- Ge3As4O12 in No. 215: PBE density ρ 2.45 g/cm^3, energy above the convex hull of competing phases 91 meV/atom, atomization energy per atom 4.48 eV atom⁻¹
- TmNiSb in F-43m: PBE density ρ 9.30 g/cm^3, energy above the convex hull of competing phases -127 meV/atom